Simulation summary

r2SCAN+rVV10 predicts that the (123) surface of Rb6Au2Se in Immm has a γ<sub>surf</sub> of 0.24 J m⁻².

HSE06 gives orthorhombic Sc<sub>2</sub>TeSe<sub>2</sub> in Fddd, no. 70 a calculated direct gap E<sub>g</sub>^dir of 0.83 eV.

r2SCAN gives rhombohedral ScKO<sub>2</sub>(10-11) in R-3m, no. 166 a γ<sub>surf</sub> of 0.86 J m⁻².

r2SCAN gives orthorhombic TiGeO<sub>4</sub> in Cmmm, no. 65 a magnetic moment of 0.00 μB per atom.

PBEsol predicts that rhombohedral Fe<sub>7</sub>Nb<sub>6</sub> in R-3m, no. 166 has a B<sub>0</sub> of 220 GPa.

r2SCAN gives orthorhombic NiLaSi<sub>2</sub> in Cmcm, no. 63 a formation energy of -0.83 eV per atom.

r2SCAN predicts that orthorhombic TcGd<sub>3</sub>O<sub>7</sub> in Cmcm, no. 63 has a ρ of 7.84 g/cc, an E<sub>hull</sub> (compound itself excluded from the hull) of 18 meV per atom and a cohesive energy E<sub>c</sub> of 6.57 eV per atom.

r2SCAN gives Th4Ge3N2 in C2/m a modulus of rigidity of 44 GPa and a Young's modulus E of 110 GPa.